{"formula": "ordered GeSe₀.₃₇₅S₀.₁₂₅Te₀.₅", "case": "two-dimensional crystal", "xc": "LDA", "ionization energy [eV]": 4.33}
{"formula": "Bi₂Ge₂O₇", "sg": "C2/m", "xc": "HSE06", "computed band gap [eV]": 3.18}
{"formula": "Sc₂MoSi₂", "sg": "P4/mbm", "case": "niobium atom occupying a scandium lattice site, 1 in every 12 substituted", "xc": "r2SCAN", "substitution energy [eV]": 0.13}
{"formula": "ordered GaP₀.₁₂₅As₀.₅Sb₀.₃₇₅", "sg": "Cm", "case": "neutral antimony-on-gallium antisite defect (site 5 of 8), relative to the pure elements, supercell of 32 atoms", "xc": "LDA", "remark": "doubtful: it includes the strain energy of another functional's geometry", "formation energy [eV]": 1.76}